Computed values

Calculations on the reaction O-H* + GaMe3 → O-GaMe2* + CH4 (first ligand exchange) on chlorinated α-Al2O3(0001), with 5.1 terminal Cl and 5.1 bridging OH per nm² (1.37 nm² cell) with RPBE//r2SCAN+rVV10 (remark: not checked against measurements) yield an adsorption energy of the reactant before it reacts (negative values mean binding) of 0.67 eV.
With r2SCAN on HSE06 geometries, we obtain for a Hg-for-Si substitution (HgSi) in 4H-SiC (4H polytype, charge -1, spin 1/2, on the hexagonal site of Si, about C1 symmetry, nucleus: Si with 4 C at 1.85 to 1.89 Å, 1.85 Å from the atom with the most spin) a Voronoi spin population of the atom of 0.008 electrons.
With ωB97X-D3(BJ), we obtain for the gas-phase ligand exchange via proton transfer RuF₅ + (CH₃)₃CNH₂ → Ru((CH₃)₃CNH)F₄ + HF an activation entropy at 298 K and 1 bar from separated reactants, quartet path of -179.8 J/(mol K) and a ZPE(TS) − ZPE(reactants), quartet path, reactants at infinite separation of -1.4 kJ mol⁻¹.
Calculations on the vacancy–C complex (VO–CO) in β-Ga₂O₃ (on the O site with 3 Ga neighbours at a mean 1.91 Å and the O site with 4 Ga neighbours at a mean 2.01 Å, net spin 0 μB at charge 0 and 1 μB at charge -1) with HISS (remark: one charge is never the lowest (negative U); one vibration describes it poorly; such values missed their lab check) yield a S (q = 0, from the q = -1 geometry) of 99, an effective phonon energy ħΩ in charge state 0, along the 0/-1 configuration coordinate of 16 meV and an effective phonon energy ħΩ in charge state -1, along the 0/-1 configuration coordinate of 24 meV.
Calculations on the ligand-exchange pathway from PtF₆ + SiH₂I₂ to PtF₅I + SiH₂FI in the gas phase with ωB97X-D3(BJ) yield a Δ_rS(298 K, 1 bar) of 27.5 J/(mol K) and a ZPE contribution to the enthalpy of reaction of -1.3 kJ mol⁻¹.
With harmonic transition-state theory on optB88-vdW//rev-vdW-DF2, we obtain for the ZrF₄* + H* → ZrF₃* + HF* step on Al-terminated ZrAl₃(110) with the D0₂₃ structure (remark: the same calculation in rev-vdW-DF2 missed its lab check on barriers) a log10 of the reverse rate constant in s⁻¹ at 300 °C, per site at unit coverages of 8.9.
With DFT-PBEsol, we obtain for the band of the O-H stretch of hydrogen-bonded OH bonded to Si (3 modes per cell) at the reacting site before the step O-H* + HfCl4 → O-HfCl3* + HCl on (0001)-oriented β-Si₃N₄ with 6.0 OH and 6.0 NH surface species per nm² (1.5 nm² cell) a mean bond length ⟨r⟩ of the stretching bonds of 0.995 Å.
Calculations on the etch step (*O)SiF3 + HF(g) + H2O(g) → *OH + H2O(g) + SiF4(g) (HF breaking the last Si-O back bond, with H2O as the proton's relay; once the site has reacted with 2 HF) on non-crystalline SiO₂ with free OH at an areal density of 1.4 nm⁻² (at the Si that starts bonded to F at 1.56, F at 1.57, F at 1.58 and O at 1.59 Å, whose 1.59 Å bond breaks, 1.45 nm² cell) with HSE06-D3(BJ)//r2SCAN+rVV10 with a ωB97M-V cluster correction (remark: r2SCAN+rVV10 missed its lab check on barriers; one patch of a glass that a learned potential made; one site of one small amorphous model; the surface is metastable, as it has a lower form) yield a ΔE‡ relative to the adsorbed reactants of 0.48 eV, a transition state energy E_TS referenced to the free reactants of -0.72 eV, a reverse activation energy relative to the adsorbed products of 0.38 eV and a maximum energy increase from any state to any later state along the reaction path, counting desorption of 1.24 eV.
Calculations on an isolated 1.24 nm thick (100) slab of cubic Nb₃Al in Pm-3n, cubic (9 atomic layers, both faces Al/Nb-terminated, 300 K, current along the more conductive in-plane <100> axis) with RPBE on rescaled r2SCAN geometries (remark: not checked against measurements; functionals differ widely on its moments) yield a ballistic Landauer conductance per unit width at μ − E_F = -0.2 eV of 8.19 G₀/nm, a ballistic Landauer conductance per unit width at μ − E_F = -0.1 eV of 8.76 G₀/nm, a ballistic Landauer conductance per unit width at μ − E_F = +0.1 eV of 8.47 G₀/nm and a ballistic Landauer conductance per unit width at μ − E_F = +0.2 eV of 8.66 G₀/nm.
With HSE06 on r2SCAN geometries, we obtain for a Ga atom (bonded to 4 O; 2.62 Å from the defect) (the higher in coupling of 2 such) at interstitial H (charge -1; as H on metal; nearest metals Zn at 1.7 Å, Ga at 1.7 Å, Ga at 2.6 Å, Ga at 2.6 Å and Ga at 3.3 Å) in amorphous Ga-Zn-O with Ga:Zn = 5:1 (remark: such values missed their lab check; a learned potential made the glass; usually not the lowest form at this charge; the sign means little, as η is near 1) a ⁷¹Ga quadrupolar coupling constant C_Q of 12.8 MHz.
Calculations on random substitution of nickel by platinum in cubic NiSi₂ in Fm-3m, cubic (12.1 per 100 lattice sites, or 36% of the Ni sites, atoms at rest, averaged over directions) with r2SCAN + Kubo-Greenwood on PBEsol geometries yield a residual electrical resistivity of 44.3 μΩ cm and a concentration-normalised residual resistivity of the defects of 3.7 μΩ cm per % of sites.
With r2SCAN on r2SCAN+rVV10 geometries, we obtain for the reaction Si-O + HCl → Si-Cl + H-O of one molecule with one Si-O bond in MgSiO₃ with an amorphous structure (at one 1.62 Å bond picked as typical, with the attacked Si bonded to 4 O, and the leaving O to 1 Si and 2 Mg at angles of 97° and 129° to the bond) (remark: the same calculation in r2SCAN+rVV10 missed its lab check on reaction energies; a learned potential made the glass; other bonds change too; the search is unsure in glasses with a metal; the molecule splits at another bond first) a reaction energy ΔE referenced to the isolated molecule and the bare glass, negative if favorable of 2.58 eV.
Calculations on the Si–Mg complex (SiC–MgC) in cubic C in Fd-3m, cubic (charge -1, spin 1/2, about Cs symmetry, nucleus: Mg with 9 C at 1.80 to 2.22 Å and 1 Si at 2.22 Å, part of the defect, 1.8 Å from the atom with the most spin) with PBEsol on HSE06 geometries yield a C_Q(²⁵Mg) of -16.2 MHz and a Voronoi spin population of the atom of 0.026 electrons.
With r2SCAN ΔSCF, we obtain for the vacancy–Mg complex (VGa–MgGa) in GaP (charge -2, atom: P with 2 Ga at 2.40 to 2.41 Å, 1 P at 2.42 Å and 1 Mg at 2.69 Å, 1.8 Å from the defect) (remark: such values missed their lab check, which had only other elements; one k-point can split like atoms by about 0.3 eV) a P 2p initial-state CLS vs. defect-free bulk of -0.11 eV.
With r2SCAN-D4/SMD//B3LYP-D4, we obtain for H₃O⁺-mediated Si–O bond hydrolysis in SiF₃–OSi(OH)₃ (SiO₂ cluster model) in aqueous solution (2 further explicit waters, etchant at 1 mol/L, associative path) (remark: this method missed its lab check; in ωB97M-V/SMD it lies below a neighboring minimum, so is no barrier from that side; probably too high, as the hydronium must stay beside the bond) a free energy of the third activated complex (H transfer) relative to the sum of the individual reactant free energies at 25 °C of 52.3 kJ mol⁻¹ and a free energy of the H-transfer transition state TS4 relative to the isolated reactants at 25 °C of 57.3 kJ mol⁻¹.
Calculations on a Rh monomer on Os(0001) with DFT-PBEsol (remark: the same calculation in r2SCAN+rVV10 missed its lab check on barriers) yield a hopping barrier along the easiest diffusion direction of 0.496 eV.
Calculations on the N–Si complex (Nᵢ–Si_Ga) in GaN (charge +1, spin 1/2, about Cs symmetry, nucleus: Si with 4 N at 1.69 to 1.78 Å, part of the defect, 2.61 Å from the atom with the most spin) with r2SCAN on HSE06 geometries (remark: the isotropic part lacks core polarization) yield a ²⁹Si isotropic hyperfine coupling constant of -106 MHz and a ²⁹Si anisotropic hyperfine parameter b (with A∥ = a + 2b) of -8.41 MHz.
With DFT-r2SCAN, we obtain for a Ga atom (with a share of the trapped electrons; neighbours O at 1.88, 1.94 and 1.96 Å; nearest metal Ga at 2.59 Å; 1.41 Å from the defect) at an O vacancy (charge 0; the missing O was bonded to 3 Ga and 1 Zn; nearest metals Ga at 1.4 Å, Ga at 1.8 Å, Ga at 2.4 Å, Zn at 2.5 Å and Ga at 3.7 Å) in amorphous 1:4:1 indium-gallium-zinc oxide (remark: not checked against measurements; a learned potential made the glass; with the core hole its sign may differ) an initial-state ΔBE(Ga 1s) vs. the Ga mean in the defect-free film of -0.20 eV and an initial-state Ga 1s core-level shift (CLS) from the same atom's binding energy in the pristine structure of -0.12 eV.
With harmonic transition-state theory on rev-vdW-DF2, we obtain for the reaction Ti(N(CH3)2)2Cl2* → Ti(N(CH3)2)2Cl* + Cl* on Si-terminated C54-TiSi2(111) precovered with 5.1 I per nm² (1.36 nm² cell) (remark: this method missed its lab check on clean surfaces' barriers; the barrier may be too high, as the path starts above the reactants' lowest state; the layer rearranges into a higher form than its reference, and a lower one may exist; may be too fast, as any rise to the separated fragments isn't counted) a log10 of the rate constant of the forward reaction in s⁻¹ at 200 °C of 7.8, a log10 of the rate constant of the forward reaction in s⁻¹ at 300 °C of 8.5 and a log10 of the rate constant of the forward reaction in s⁻¹ at 400 °C of 9.0.
With PBE0-D3(BJ) on r2SCAN+rVV10 geometries, we obtain for the reaction C=C + HBr → C(Br)-CH of one molecule with one C=C bond in a-C:H with 36 at.% H (modeled as C₉₆H₅₄) (at one 1.37 Å bond picked for a low product, with the attacked C bonded to 1 H and 2 C, and the double bond's other C to 3 C at angles of 108° and 127° to the bond) (remark: the glass is a bond-switching model; the highest of 2 saddles) a calculated zone-center band gap of the transition-state supercell of 3.43 eV.
With ωB97X-D3(BJ), we obtain for the gas-phase protolysis Rh(CH2CHCH2)3 + CH3C(O)OH → Rh(CH2CHCH2)2(CH3C(O)O) + CH3CHCH2 a Δ_rS(298 K, 1 bar) of 7.9 J/(mol K) and a ZPE contribution to the enthalpy of reaction of -3.6 kJ mol⁻¹.
With DFT-r2SCAN, we obtain for interstitial hydrogen in amorphous indium silicon oxide (In:Si = 5:1) (mean over O sites bonded to 2 In + 1 Si) (remark: a learned potential made the glass; not checked against measurements) an energy relative to the average O site, charge +1 of 0.25 eV.
Calculations on a Cu-for-Ge substitution (CuGe) in rutile GeO₂ (charge -2, spin 1/2, about C2h symmetry, nucleus: O with 2 Ge at 1.82 to 1.83 Å and 1 Cu at 1.95 Å, 1.95 Å from the atom with the most spin, mean of 2 alike) with DFT-HSE06 yield an isotropic part of the ¹⁷O hyperfine tensor of -54.8 MHz, an anisotropic part b of the ¹⁷O hyperfine interaction (A∥ = a_iso + 2b) of -10.6 MHz, a ¹⁷O quadrupole coupling constant of 7.40 MHz, a η_EFG of 0.81, a Voronoi spin population of the atom of 0.057 electrons and a site-projected net spin of s character (PAW sphere) of 0.006 electrons.
Calculations on the reaction Pt(CH3)2(Cp)* → Pt(CH3)(Cp)* + CH3* on Si-terminated PtSi(011) (axes b < a < c) with RPBE//rev-vdW-DF2 yield an intrinsic activation energy of the surface step, from the adsorbed reactant of 0.48 eV.